Computed values

crystal & space group & case & theory & remark & result \\
\hline
CaRh$_{3}$O$_{4}$ & Pm$\bar{3}$n & - & DFT-HSE06 & - & density of states within about 0.4 eV of the Fermi level 0.427 states/eV per atom \\
TaWMo2 & P4/mmm & - & OFR2 & - & density of states within about 0.4 eV of the Fermi level 0.477 states/eV per atom \\
Cr$_{3}$Mn$_{3}$Te$_{8}$ & R$\bar{3}$m & Mg$_{\mathrm{Mn}}$ defect (6-fold site), 1 of 6 replaced & DFT-r2SCAN & - & density of states within about 0.4 eV of the Fermi level 0.205 states/eV per atom; spin polarisation near the Fermi level 98.00 %; net spin moment of the cell 41 μB; largest spin moment on one atom 4.415 μB \\
BaRuO$_{3}$ & P6$_{3}$mc & F$_{\mathrm{O}}$ defect, 8.33% F doping & DFT-HSE06 & doubtful: the cells may differ in a second way, such as a distortion that only some of them made, so their differences needn't come from the stated change & density of states within about 0.4 eV of the Fermi level 0.162 states/eV per atom \\
MgRuFeP$_{2}$ & I$\bar{4}$m2 & neutral Fe$_{\mathrm{Mg}}$ defect, 25 atoms/cell & DFT-PBEsol & - & density of states within about 0.4 eV of the Fermi level 0.591 states/eV per atom; spin polarisation near the Fermi level -10.14 %; net spin moment of the cell 3.868 μB; largest spin moment on one atom 3.150 μB \\
InNiGe & F$\bar{4}$3m & - & DFT (LDA) & - & density of states within about 0.4 eV of the Fermi level 0.379 states/eV per atom \\
TaIr & Pmma & Pb substituting for Ir (site 2 of 2), 1 in 12 & DFT-PBEsol & - & density of states within about 0.4 eV of the Fermi level 0.725 states/eV per atom \\
FeCoAs & P-62m & Ni substituting for Fe, 1 in 9 & DFT-PBEsol & - & density of states within about 0.4 eV of the Fermi level 0.844 states/eV per atom; spin polarisation near the Fermi level -59.20 %; net spin moment of the cell 17.23 μB; largest spin moment on one atom 2.034 μB \\